{"formula": "Si at the bcc W Σ9 (114)[1-10] symmetric tilt GB", "case": "one solute atom per 0.85 nm²", "xc": "GGA-PBEsol", "remark": "the same calculation in r2SCAN missed its lab check", "solute segregation energy to the lowest-energy site from a substitutional site in bulk W (negative if bound) [eV]": -1.56}